1. CCHCHCHCCH₂CH₂CO* + O* -> CCHCHCHCCHCH₂CO* + OH* on Rh (111): harmonic transition-state theory on RPBE//rev-vdW-DF2 log10 of the forward rate constant in s⁻¹ at 200 °C, per site at unit coverages 0.8, log10 of the forward rate constant in s⁻¹ at 300 °C, per site at unit coverages 3.0, log10 of the forward rate constant in s⁻¹ at 400 °C, per site at unit coverages 4.5, log10 of the reverse rate coefficient in s⁻¹ per surface site at 300 °C, for unit coverages of the reacting species 5.7
2. elementary step SiHF₃* + * → SiF₃* + H* on W(110): harmonic transition-state theory on r2SCAN+rVV10//rev-vdW-DF2 (remark: the same calculation in rev-vdW-DF2 missed its lab check on barriers; it probably has a faster way to split; no saddle was found on the path) log10 of the forward rate coefficient in s⁻¹ at 200 °C 12.0, log10 of the forward rate coefficient in s⁻¹ at 300 °C 12.3, log10 of the forward rate coefficient in s⁻¹ at 400 °C 12.4, log10 of the reverse rate coefficient in s⁻¹ per surface site at 300 °C, for unit coverages of the reacting species -3.6, log10 of the reaction probability per gas-surface collision at 300 °C -0.5
3. CH₃NCCH₂* + O* -> CH₃NCCH* + OH* on Ru (10-11): harmonic transition-state theory on RPBE//rev-vdW-DF2 log10 of the forward rate constant in s⁻¹ at 200 °C, per site at unit coverages -2.0, log10 of the forward rate constant in s⁻¹ at 300 °C, per site at unit coverages 0.7, log10 of the forward rate constant in s⁻¹ at 400 °C, per site at unit coverages 2.5, log10 of the reverse rate coefficient in s⁻¹ per surface site at 300 °C, for unit coverages of the reacting species 3.0
4. MoOCl₄* dissociation to MoOCl₃* + Cl* on Zn/Mo(110) with 14.3 Zn atoms/nm², A = 1.12 nm²: harmonic transition-state theory on rev-vdW-DF2 (remark: this method missed its lab check on clean surfaces' barriers; DFT didn't follow the whole path; may be too fast, as any rise to the separated fragments isn't counted) log10 of the forward rate coefficient in s⁻¹ at 200 °C 8.1, log10 of the forward rate coefficient in s⁻¹ at 300 °C 8.9, log10 of the forward rate coefficient in s⁻¹ at 400 °C 9.5, log10 of the reaction probability per gas-surface collision at 300 °C 0.0
5. decomposition of adsorbed SiH₂OCH(CH₂N(CH₃)₂)(CH₃) to adsorbed dmap and adsorbed SiH₂ on the Ni/Si-terminated (111) surface of NiSi, dmap: 1-dimethylamino-2-propoxide: harmonic transition-state theory on rev-vdW-DF2 (remark: this method missed its lab check on barriers) log10 of the forward rate coefficient in s⁻¹ at 200 °C 11.5, log10 of the forward rate coefficient in s⁻¹ at 300 °C 11.8, log10 of the forward rate coefficient in s⁻¹ at 400 °C 11.9, log10 of the reverse rate coefficient in s⁻¹ per surface site at 300 °C, for unit coverages of the reacting species 6.9
6. the reaction SiH2SiH2* → 2 SiH2* on Mo/Si-terminated tetragonal MoSi2(110): harmonic transition-state theory on r2SCAN+rVV10//rev-vdW-DF2 (remark: the same calculation in rev-vdW-DF2 missed its lab check on barriers) log10 of the forward rate coefficient in s⁻¹ at 200 °C 7.8, log10 of the forward rate coefficient in s⁻¹ at 300 °C 8.7, log10 of the forward rate coefficient in s⁻¹ at 400 °C 9.3, log10 of the reverse rate coefficient in s⁻¹ per surface site at 300 °C, for unit coverages of the reacting species 5.4
7. Mo(NH₃)Cl₄* decomposition to Mo(NH₂)Cl₄* + H* over Mo/N-terminated β-Mo₂N(001): harmonic transition-state theory on r2SCAN+rVV10//rev-vdW-DF2 (remark: the same calculation in rev-vdW-DF2 missed its lab check on barriers; may include the slab's own magnetism) log10 of the forward rate coefficient in s⁻¹ at 200 °C -0.9, log10 of the forward rate coefficient in s⁻¹ at 300 °C 1.4, log10 of the forward rate coefficient in s⁻¹ at 400 °C 3.0, log10 of the reverse rate coefficient in s⁻¹ per surface site at 300 °C, for unit coverages of the reacting species -0.4
8. elementary step AlHCl* + * → AlCl* + H* on Al₃Ta(110) with Al termination: harmonic transition-state theory on RPBE//rev-vdW-DF2 log10 of the forward rate coefficient in s⁻¹ at 200 °C 6.5, log10 of the forward rate coefficient in s⁻¹ at 300 °C 7.8, log10 of the forward rate coefficient in s⁻¹ at 400 °C 8.6
9. reaction Ni(cyclo[C(CHCH3)CHCHCHCH])(EtCp)* → Ni(EtCp)* + cyclo[C(CHCH3)CHCHCHCH]* on Si-terminated NiSi2(111): harmonic transition-state theory on rev-vdW-DF2 (remark: this method missed its lab check on barriers) log10 of the forward rate coefficient in s⁻¹ at 200 °C 11.0, log10 of the forward rate coefficient in s⁻¹ at 300 °C 11.3, log10 of the forward rate coefficient in s⁻¹ at 400 °C 11.5, log10 of the reverse rate coefficient in s⁻¹ per surface site at 300 °C, for unit coverages of the reacting species -5.1
10. elementary step SiH₂* + * → SiH* + H* on Ir(211): harmonic transition-state theory on rev-vdW-DF2 (remark: this method missed its lab check on barriers; the saddle is mainly another motion than the bond's breaking) log10 of the forward rate coefficient in s⁻¹ at 200 °C 12.2, log10 of the forward rate coefficient in s⁻¹ at 300 °C 12.2, log10 of the forward rate coefficient in s⁻¹ at 400 °C 12.3, log10 of the reverse rate coefficient in s⁻¹ per surface site at 300 °C, for unit coverages of the reacting species -2.8
11. reaction SiHF₃(a) → SiF₃(a) + H(a) on RhSi(011) in the MnP structure with Si termination (axes b < a < c): harmonic transition-state theory on optB88-vdW//rev-vdW-DF2 (remark: the same calculation in rev-vdW-DF2 missed its lab check on barriers; the saddle is mainly another motion than the bond's breaking) log10 of the forward rate coefficient in s⁻¹ at 200 °C 11.1, log10 of the forward rate coefficient in s⁻¹ at 300 °C 11.2, log10 of the forward rate coefficient in s⁻¹ at 400 °C 11.2, log10 of the reverse rate coefficient in s⁻¹ per surface site at 300 °C, for unit coverages of the reacting species 4.2, log10 of the reaction probability per gas-surface collision at 300 °C -1.4
12. cyclo[CH(SiI)CHCHCHCH]* to cyclo[CH(Si)CHCHCHCH]* + I* over Si-terminated C54-TiSi₂(111): harmonic transition-state theory on RPBE//rev-vdW-DF2 (remark: no saddle, as the path falls straight to the products) log10 of the forward rate coefficient in s⁻¹ at 200 °C 3.8, log10 of the forward rate coefficient in s⁻¹ at 300 °C 4.9, log10 of the forward rate coefficient in s⁻¹ at 400 °C 5.8, log10 of the reverse rate coefficient in s⁻¹ per surface site at 300 °C, for unit coverages of the reacting species 7.0